AlInCu2 (P2/m) by PBE → ΔH_f 0.10 eV/atom
WSSe (R3m) by LAK (remark: doubtful: it includes the strain energy of another functional's geometry) → ΔH_f -0.66 eV/atom
MoReC2Se2 (P2/m) by r2SCAN+rVV10 (remark: doubtful: it includes the strain energy of another functional's geometry) → ΔH_f 0.64 eV/atom
RuNi3Si4 (Pm) by PBE → ΔH_f -0.54 eV/atom
SrSc2NbO6 (strontium scandium niobium oxide) (Pmc21) by MACE-MPA-0 (machine-learned potential) → ΔH_f -3.15 eV/atom
Sr4Ni9O17 (C2) by PBE+U → ΔH_f -1.52 eV/atom
ZrTiGe2Si2 (C2) by MACE-MPA-0 (machine-learned potential) → ΔH_f -0.45 eV/atom
BaY2MnO5 (barium yttrium manganese oxide) (Immm) by PBEsol → ΔH_f -2.87 eV/atom